DFT results

rutile TiO2 with 1 La for Ti and 1 interstitial H in 16 formula units, lowest arrangement found, stress-free, space group P1, the ideal rutile cell's axes a ≤ b by r²SCAN+rVV10 (remark: not checked against measurements; the rutile cell is partly reconstructed; the rutile cell can't hold a distortion that may lower it; the cell is polar, so this may be a frozen ferroelectric's response; undoped rutile TiO2 comes out much too soft; includes local shifts around the defects) → ionic polarization from formal charges 10.4 μC/cm²
polar orthorhombic (Pca21) HfO2 with Sc on 18.8% of the cation sites and compensating vacancies on 4.69% of the O sites, stress-free, one quasi-random Hf26Sc6O61 cell, uniform polarization reversal with the polar and spacer layers swapping roles by r²SCAN+rVV10 (remark: the polar phase is strongly distorted; a more distorted form of the stress-free polar phase is lower) → volume per cation site (at the transition state) 33.06 Å³, calculated band gap (at the transition state) 4.4 eV
amorphous-phase InGaZnO4, O atom (of a hydroxyl; neighbours Zn at 1.94 Å (which has 4 O), In at 2.09 Å (5 O); H at 0.972 Å; 0.97 Å from the defect) at interstitial H (charge +1; as a hydroxyl; nearest metals In at 2.6 Å, Ga at 2.7 Å, Zn at 2.7 Å, Zn at 2.8 Å and Ga at 3.0 Å) by r²SCAN with a full core hole (remark: such values missed their lab check; a learned potential made the glass) → shift of the onset of the O K-edge absorption (relative to the same atom without the defect) 1.50 eV, shift of the centroid of the O K-edge absorption (relative to the same atom without the defect) 0.83 eV
Pd3Ga7 (Im-3m, no. 229), r2SCAN structure by PBEsol + Boltzmann transport with a constant relaxation time (remark: the same calculation in r2SCAN missed its lab check on Hall coefficients for a constant mean free path; the mean Hall coefficient's sign depends on the scattering that is assumed) → ordinary weak-field Hall coefficient at 295 K (negative if electron-like) -0.423 ×10⁻¹⁰ m³/C
near-interfacial V_O in an amorphous HfO2/InGaZnO4 bilayer, both layers amorphous, 0.0 Å into the amorphous HfO2 from interface 1, total charge +1, reaction: H in the O vacancy → the vacancy + H on a nearby anion by HSE06 hybrid DFT (remark: one path at one site in one model; an end point may not be fully relaxed; may include a change elsewhere in the stack; the path dips below its start; not checked against measurements) → reaction energy (final less initial state) -0.12 eV
He + Co system (two neutral atoms in free space), lowest electronic state found, spin-unrestricted by scalar-relativistic r²SCAN → expectation value of S² (2 Å apart) 3.76, expectation value of S² (2.2 Å apart) 3.75, expectation value of S² (2.4 Å apart) 3.75, expectation value of S² (2.6 Å apart) 3.75, expectation value of S² (2.8 Å apart) 3.75
α-germanium, V_Ge–F_i, at the measured lattice, charge -2, spin 1/2, about C1 symmetry, nucleus: Ge with 4 Ge at 2.46 to 2.49 Å, 4.26 Å from the atom with the most spin by DD-PBE0 on HSE06 geometries (remark: probably depends on the cell's size; sensitive to the k-mesh; the isotropic part lacks core polarization) → isotropic ⁷³Ge hyperfine coupling a -9.57 MHz, axial ⁷³Ge hyperfine coupling b (A∥ = a + 2b) -1.81 MHz
amorphous SiO2 with 4.1 OH per nm², etch step (*O)2SiF2 + HBr(g) → (*O)SiBrF2 + *OH (HBr breaking the Si-O back bond; once the site has reacted with 1 HF), at the Si that starts bonded to F at 1.57, F at 1.58, O at 1.60 and O at 1.61 Å, whose 1.61 Å bond breaks, 1.45 nm² cell by HSE06-D3(BJ)//r²SCAN+rVV10 with a ωB97M-V cluster correction (remark: r2SCAN+rVV10 missed its lab check on barriers; one patch of a glass that a learned potential made; one site of one small amorphous model; the surface is metastable, as it has a lower form) → activation barrier (from the adsorbed state) 1.45 eV, transition-state energy (relative to the separated reactants) 1.00 eV, reverse barrier 0.92 eV